Simulation summary

amorphous InGaZnO4 (cooled at 3 K/ps), Ga atom (bonded to 5 O; 3.64 Å from the defect) at an O vacancy (charge 0; the missing O was bonded to 2 In, 1 Ga and 1 Zn; nearest metals Ga at 1.5 Å, Zn at 1.8 Å, In at 2.0 Å, In at 2.5 Å and Zn at 3.3 Å)
functional: HSE06 on r2SCAN geometries
remark: such values missed their lab check; a learned potential made the glass
⁷¹Ga QCC (C_Q): 13.7 MHz